Crystal	Symmetry	Case	Theory	Remark	Ionization potential (IP) [eV]	lab value
(11-20)-oriented rhombohedral Al3InSb4 surface	R3m, No. 160	t_film = 8.8 Å	DFT-PBEsol	-	4.83	-
(010)-oriented R-Nb2O5 surface	-	t_film = 9.6 Å	DFT-HSE06	-	7.34	Nb2O5 (phase not stated): ionisation energy 7.79 eV
(11-20)-oriented trigonal BiCaI6K surface	P312, No. 149	t_film = 3.9 Å	DFT-r2SCAN	-	6.33	-
Cs3AuO	P63/mmc	(10-10) surface, 6.7 Å film	DFT-PBEsol	-	3.16	-
YbBr2	Pnnm	(010) surface, 10.1 Å film	DFT-HSE06	4f levels left out	8.23	-
MgHg2Te3	Imm2	(010) surface, 13.8 Å film	HLE16	-	6.77	-
Ga2S2Te	Cc	(010) surface, 10.4 Å film	DFT (LDA)	-	5.43	-
BeP2	P41212	(001) surface, 8.5 Å film	DFT-HSE06	-	5.92	-
(110)-oriented monoclinic BK3P2 surface	C2/c, No. 15	t_film = 6.2 Å	DFT-HSE06	-	3.22	-
(010)-oriented monoclinic BiO6ScSr2 surface	P2_1/c, No. 14	t_film = 5.8 Å	r2SCAN+D3(BJ)-ATM	-	5.26	-
(100)-oriented orthorhombic Br3PbTl surface	Cmcm, No. 63	t_film = 8.7 Å	HISS+SOC	-	6.82	-
epsilon-InSe	-	atomically thin sheet, N = 2 layers	PBEsol+D3(BJ)	-	5.65	-
(11-20)-oriented rhombohedral AsCaHZn surface	R-3m, No. 166	t_film = 8.2 Å	DFT-HSE06	-	4.59	-
(11-20)-oriented trigonal Ag2CaSe2 surface	P-3m1, No. 164	t_film = 4.3 Å	DFT (LDA)	-	5.10	-
HgGeSb2	I-42d	(110) surface, 4.5 Å film	DFT-HSE06	-	5.13	-
Pb2RuBiO6	-	(001) film, about 8 Å thick (on the ordered crystal's own axes), with Ba for the outermost Pb	DFT-PBEsol	-	2.43	-